First-principles data

## bare (0001)-oriented cobalt surface, surface Co atom (bonded to 9 Co, and to C of the adsorbate; 0.1 Å above the adsorbate-free surface's top heavy atom; one of 6 alike) beside reacted AlMe3 (split into CH3Al (on Co) and 2 × CH3 (on Co)), areal coverage of 1.19 per square nanometer
r2SCAN+rVV10 results
remark: other products may be lower
d_min(Co–Co): 2.42 Å
longest Co-Co bond distance: 2.50 Å
Co(surface)-C(adsorbate) bond distance: 2.15 Å